## clean (0001) face of Al2O3 in the alpha phase, surface O atom (bonded to 3 Al, and to Ga of the adsorbate; 0.1 Å below the adsorbate-free surface's top heavy atom; one of 3 alike) beside intact adsorbed GaCl3, coverage = 0.73/nm2
r²SCAN+rVV10 results
minimum bond distance r_min(O–Al): 1.80 Å
length of the longest oxygen–aluminum bond: 2.03 Å
r(O_surf–Ga_ads): 1.98 Å